Formula	Symmetry	Case	Method	Remark	Result
RuSi	Pm-3m	O–vacancy defect pair (O_i–Vac_Si)	RPBE	not checked against measurements	formation energy relative to that of O's most stable site (extreme Ru-rich limit, where a native defect costs no energy) 0.25 eV; formation energy relative to that of O's most stable site (extreme Si-rich limit, where a native defect costs no energy) 2.73 eV; formation energy relative to that of O's most stable site (chemical potentials midway between their two extremes) 1.49 eV
Al2Ti	Cmmm	O–vacancy defect pair (O_i–Vac_Al), aluminum vacancy on 2b, setting with a < b	r2SCAN	not checked against measurements	formation energy relative to that of O's most stable site (extreme Al-rich limit, where a native defect costs no energy) 1.28 eV; formation energy relative to that of O's most stable site (extreme Ti-rich limit, where a native defect costs no energy) 0.51 eV; formation energy relative to that of O's most stable site (chemical potentials midway between their two extremes) 0.90 eV